Computed values

Crystal	Symmetry	Method	Hole Fermi surface complexity factor (HSE06)	Smallest principal hole effective mass (HSE06) [m_0]	HSE06-calculated hole mass mh along the highest-mass direction [m_0]	Minimum same-k energy spacing between the topmost valence band and the next near the valence band maximum in HSE06 [eV]	Assured Nv*K* for holes (HSE06)	Assured HSE06 hole DOS effective mass [m_0]
arsenopyrite-type RuSbTe	P21/c	HSE06	1.8	0.59	0.76	0.06	1.7	0.94
Cu1 Ga1 S1 Te1	Cc	HSE06	0.7	0.38	0.89	0.10	0.7	0.46